Computed values

Task: estimate the r²SCANh result for MgAl2O4 [Cmcm] (+1% uniaxial strain along [001]).
Answer: computed band-gap energy 7.00 eV

Q: What does GW (G0W0 from r²SCAN) give for the magnesium cadmium mercury telluride Mg2Cd2HgTe5 [No. 160] (-3.6% biaxial (0001) strain at constant perpendicular cell length)?
A: The computed band-gap energy is 1.65 eV.

Q: What does HSE give for Li2BaSrSb2 [P-3m1] (on the lattice of Li2BaCaSb2)?
A: The computed band-gap energy is 0.81 eV.

Task: estimate the HSE result for the magnesium cadmium zinc selenide MgCd2ZnSe4 [No. 160].
Answer: computed band-gap energy 1.88 eV

Q: What does GGA-PBEsol give for In8P3As4Sb [No. 6]?
A: The computed band-gap energy is 0.00 eV.

Q: What does TASK give for the cesium rubidium bromide CsRbBr2 [No. 166]?
A: The computed band-gap energy is 7.57 eV.

Task: estimate the r²SCAN result for TiAl3-type TaNi3 (+2.4% biaxial (100) strain at constant perpendicular cell length).
Answer: computed band-gap energy 0.00 eV

Task: estimate the DD-PBE0 result for MgCdSSe [No. 156] ((0001)-plane biaxial strain: -1.5%).
Answer: computed band-gap energy 2.51 eV

Task: estimate the r²SCAN+D4 result for the rubidium gold bromide Rb4AuBr3 [No. 65].
Answer: computed band-gap energy 3.73 eV

Q: What does DD-RSH-CAM give for the sodium tin fluoride Na2SnF6 [No. 162]?
A: The computed band-gap energy is 12.82 eV.

Task: estimate the HSE result for Pb2MgSnTe4 [R3m] (+2% biaxial strain in the (11-20) plane, other dimensions held).
Answer: computed band-gap energy 0.87 eV

Task: estimate the HSE result for Lu2Ge2O7 [No. 12].
Answer: computed band-gap energy 5.75 eV